{"formula": "niobium nitride", "sg": "#187", "case": "Cl_i, Cl takes a site of N and pushes that atom out, under 1 bar each of HCl and H2, if no compound forms", "xc": "r2SCAN+rVV10 on rescaled r2SCAN geometries", "remark": "not checked against measurements; the small cell strains the interstitial, raising its energy", "log₁₀ solubility of Cl (Cl/host atomic ratio) at 100 °C": -126.0, "log₁₀ solubility of Cl (Cl/host atomic ratio) at 400 °C": -72.1, "log₁₀ solubility of Cl (Cl/host atomic ratio) at 800 °C": -47.0}
{"formula": "Hf", "sg": "P63/mmc", "case": "Cl trapped at a vacancy, vacancies in equilibrium, under 1 bar each of HCl and H2, if no compound forms", "xc": "RPBE on rescaled r2SCAN geometries", "remark": "not checked against measurements", "log₁₀ solubility of Cl (Cl/host atomic ratio) at 100 °C": -30.7, "log₁₀ solubility of Cl (Cl/host atomic ratio) at 400 °C": -18.9, "log₁₀ solubility of Cl (Cl/host atomic ratio) at 800 °C": -13.3}
{"formula": "MoN", "sg": "Pnma", "case": "interstitial Cl, Cl takes a site of N and pushes that atom out, under 1 bar of Cl2, if no compound forms", "xc": "RPBE on rescaled r2SCAN geometries", "remark": "not checked against measurements; the defect's cell may have distorted, which slightly raises its energy; the small cell strains the interstitial, raising its energy", "log₁₀ solubility of Cl (Cl/host atomic ratio) at 100 °C": -86.5, "log₁₀ solubility of Cl (Cl/host atomic ratio) at 400 °C": -50.2, "log₁₀ solubility of Cl (Cl/host atomic ratio) at 800 °C": -33.3}
{"formula": "Nb", "sg": "Im-3m", "case": "interstitial Cl, under 1 bar of Cl2, if no compound forms", "xc": "RPBE on rescaled r2SCAN geometries", "remark": "not checked against measurements", "log₁₀ solubility of Cl (Cl/host atomic ratio) at 100 °C": -24.1, "log₁₀ solubility of Cl (Cl/host atomic ratio) at 400 °C": -15.4, "log₁₀ solubility of Cl (Cl/host atomic ratio) at 800 °C": -11.2}
{"formula": "pentatitanium trisilicide", "sg": "#193", "case": "Cl_i, under 1 bar of Cl2, if no compound forms", "xc": "PBEsol on rescaled r2SCAN geometries", "remark": "not checked against measurements; beyond the dilute limit, so only a formal value", "log₁₀ solubility of Cl (Cl/host atomic ratio) at 100 °C": 20.7, "log₁₀ solubility of Cl (Cl/host atomic ratio) at 400 °C": 8.9, "log₁₀ solubility of Cl (Cl/host atomic ratio) at 800 °C": 3.6}